Simulation summary

An O atom (bonded to 2 In, 1 Ga and 1 Zn; 3.58 Å from the defect) at an O vacancy holding two H (charge +2; as one H on metal and a hydroxyl; the missing O was bonded to 2 In and 2 Zn; nearest metals In at 1.9 Å, In at 2.1 Å, Zn at 2.4 Å, Zn at 3.1 Å and Ga at 3.6 Å) in low-density a-InGaZnO₄ (ρ = 5.53 g/cm³) was studied in LAK on r²SCAN geometries (remark: such values missed their lab check; a learned potential made the glass), where its nuclear quadrupole coupling constant C_Q of ¹⁷O equals 2.07 MHz. An O atom (bonded to H and C, and to Si of the surface) of intact adsorbed iPrOH on adsorbate-free Si(100) with buckled Si-Si dimers in a p(2×2) arrangement (coverage 0.85 × 10¹⁴ cm⁻²) was studied in PBEsol ΔSCF on r²SCAN+rVV10 geometries (remark: not checked against measurements), where its core-level O 1s binding-energy shift (relative to O bonded to H and C in gaseous iPrOH) equals 1.08 eV. Within HSE06 on r²SCAN+rVV10 geometries, a freestanding HfO₂ membrane with (111) faces and 2 cation layers, derived from the monoclinic P21/c polymorph (4 O replaced by 2 F apiece on each surface per 49 Å² cell) (remark: this method missed its lab check; it may have no barrier to the lower form; only metastable; the k-mesh can miss a band edge) is found to have an ionization energy (IE) from the bulk VBM to the mean vacuum level of the two faces of 11.03 eV. An O atom (in Cl2MoO; bonded to Mo) of the adsorbed product of the step O-MoOCl3* + H → O-MoOCl2* + HCl (earlier: MoOCl4 binds at O-H and loses Cl as HCl) on α-cristobalite SiO₂ (101) with silanol number αOH = 4.9 nm⁻² (single silanols) (coverage 0.61 × 10¹⁴ cm⁻²) was studied in r²SCAN ΔSCF on r²SCAN+rVV10 geometries (remark: its lab check passed, but had no case like this; the product may have lower forms), where its binding energy Eb of the oxygen 1s level with respect to the vacuum level of the surface without adsorbates (calibrated to one measured line) equals 537.37 eV, its XPS chemical shift of O 1s from the substrate component equals -0.60 eV, its O 1s XPS shift due to initial-state effects, measured from the substrate's own peak equals 0.86 eV and its core-hole screening contribution to the O 1s BE shift relative to the substrate signal equals -1.46 eV. Within RPBE//rev-vdW-DF2, the H-transfer step from adsorbed CH₃CH₂CH₂ to the Mo(321) surface, CH₃CH₂CH₂* → CH₃CHCH₂* + H* is found to have a reaction barrier measured from the adsorbed reactant of 0.18 eV. the reaction Ru(C6H6)(chd)* → Ru(cyclo[CCHCHCHCHCH])(chd)* + H* on Ru(0001) precovered with 7.5 H per nm² (1.59 nm² cell, chd: 1,3-cyclohexadiene) was studied in harmonic transition-state theory on rev-vdW-DF2 (remark: this method missed its lab check on clean surfaces' barriers; any barrier to entering the layer is left out; may be too fast, as any rise to the separated fragments isn't counted), where its log10 of the unblocked reaction probability per gas-surface encounter at 300 °C (no blocking by the layer) equals 0.0.